First-principles data

hydroxylated α-quartz SiO2(0001) (9.7 geminal silanols/nm²), etch step (*O)2SiF2 + H2(g) → (*O)SiHF2 + *OH (H2 breaking the Si-O back bond), 1.44 nm² supercell by transition-state theory on RPBE//r²SCAN+rVV10 (remark: r2SCAN+rVV10 missed its lab check on barriers; a higher saddle may lie on the way; a lower path may exist) -> log10(r/s⁻¹) for barrier crossing per vacant site from the gas at 1 Torr and 25 °C -40.5, log10(r/s⁻¹) for barrier crossing per vacant site from the gas at 1 Torr and 250 °C -21.4, log10(r/s⁻¹) for barrier crossing per vacant site from the gas at 1 Torr and 600 °C -11.3